First-principles data

With HSE06+D3(BJ), we obtain for triclinic C6H12N2S4 in P-1, No. 2 (4 GPa) a computed band gap of 0.89 eV. With HISS, we obtain for orthorhombic Cr2BaO5 in Pmmn, No. 59 (uniaxially strained by +4.5% along [001], zero transverse strain) a computed band gap of 3.89 eV. With evGW0@r2SCAN, we obtain for monoclinic Be3Hg2Se3Te2 in Cm, No. 8 (+2% [010] uniaxial strain) a computed band gap of 1.65 eV. With r2SCAN+D3(BJ), we obtain for monoclinic C2H12Ga2N2 in P21/c, No. 14 (2 GPa) a computed band gap of 5.07 eV. Calculations on GaCr2C MAX phase in P63/mmc, No. 194 (+3% [0001] uniaxial strain) with WC yield a computed band gap of 0.00 eV. When unstrained GaCr2C (Cr2AlC type, P63/mmc) is measured, the band gap is 0 eV (a metal, no gap). With PBEsol+DMFT, we obtain for MgMnCoPt in F-43m a computed band gap of 0.00 eV. Calculations on Ni2AlB2 in Cmmm with PBEsol+SOC yield a computed band gap of 0.00 eV. Calculations on monoclinic Pd7V3 in C2/m, No. 12 (FM ordering) with r2SCAN meta-GGA yield a computed band gap of 0.00 eV. With WC, we obtain for B2 PdMn (ε_biax = -2% in the (111) plane) (remark: not the ground state) a computed band gap of 0.00 eV. When unstrained PdMn (P4/mmm) is measured, the band gap is 0 eV (metallic, no gap). Calculations on monoclinic NaHO in P21/m, No. 11 with r2SCAN meta-GGA yield a computed band gap of 3.70 eV. Calculations on orthorhombic BiSb3S3Te3 in Imm2, No. 44 with TM yield a computed band gap of 0.00 eV. With LDA+SOC, we obtain for UNiAs2 in P4/nmm (remark: not the ground state) a computed band gap of 0.00 eV.